Within DFT (r2SCAN), orthorhombic Gd₇Ir₂Se₂ [Imm2, No. 44] is found to have a bulk modulus of 66 GPa. TiGeO4 [P-421m] was studied in hybrid DFT (HSE06), where its volume equals 10 Å³/atom. Within r²SCAN+rVV10, CaIrSn [P4/nmm] is found to have a formation energy of -0.6 eV/atom. CrVO4-type GaPO4 [Cmcm] was studied in r²SCAN+U, where its density equals 4.43 g/cm³ and its energy above competing phases equals 29 meV/atom. When GaPO4 (trigonal (quartz form), P3121) is measured, the density is 3.54 g/cm³ (X-ray density). Within r²SCAN+rVV10, orthorhombic Co₂Si [Pnma, No. 62] is found to have a bulk modulus of 242 GPa. monoclinic Ba₂GeAs₂ [P2₁/c, No. 14] was studied in r²SCAN+rVV10, where its bulk modulus equals 39 GPa. rhombohedral Sr₃Sc(BO₃)₃ [R3̄, No. 148] was studied in DFT (r2SCAN), where its lattice thermal conductivity in its best direction at 300 K by the Boltzmann equation in r2SCAN equals 2.34 W/(m K). Within hybrid DFT (HSE06), monoclinic LiMnCl₃ [C2/m, No. 12] is found to have a frequency of the strongest Raman line in HSE06 of 235 cm⁻¹, a scattering efficiency of the strongest Raman line above 50 cm⁻¹ in HSE06 of 25.6 10⁻⁹ per cm and steradian, a scattering efficiency of all the Raman lines above 50 cm⁻¹, longitudinal ones aside, in HSE06 of 100.3 10⁻⁹ per cm and steradian, a share of the strongest Raman line in the spectrum's area, in HSE06 of 26 % and a highest vibration at Γ, without the longitudinal shift, in HSE06 of 297 cm⁻¹. Within DFT (r2SCAN), trigonal Sc₄C(0001) [P3̄m1, No. 164] is found to have a surface energy of 1.0 J/m2. Within r²SCAN+rVV10, monoclinic GeSiS₃ [P2₁/c, No. 14] is found to have a shear modulus of 14 GPa and a Young's modulus of 34 GPa. Within Boltzmann equation in r²SCAN+U, orthorhombic V₂SiO₅ [Fddd, No. 70] (remark: without scattering by spins) is found to have a ratio of the best direction's lattice thermal conductivity to the worst's at 300 K by the Boltzmann equation in r2SCAN+U of 2.47, a lattice thermal conductivity in its worst direction at 300 K by the Boltzmann equation in r2SCAN+U of 6.87 W/(m K) and a mean lattice thermal conductivity at 300 K by the Boltzmann equation in r2SCAN+U of 13.20 W/(m K). Sc5PS4 [Immm] was studied in phonons alone in PBEsol, at 300 K, where its mean free path of electrons at 300 K equals 4.9 nm. Within r²SCAN+rVV10, orthorhombic LiPtGe [Pnma, No. 62] is found to have a density of 9.50 g/cm³, an energy above competing phases of 1 meV/atom, a cohesive energy of 4.55 eV/atom and a states at Fermi level of 0.31 per eV per atom. Within DFT (r2SCAN), SrY2Se4 [Pnma] is found to have a formation energy of -2.3 eV/atom. Within DFT (r2SCAN), tetragonal SrRu₂Ge₂ [I4/mmm, No. 139] is found to have a formation energy of -0.5 eV/atom. Within DFT (r2SCAN), monoclinic BaLa₈Ir₅ [C2/m, No. 12] is found to have a theoretical band gap of 0.0 eV.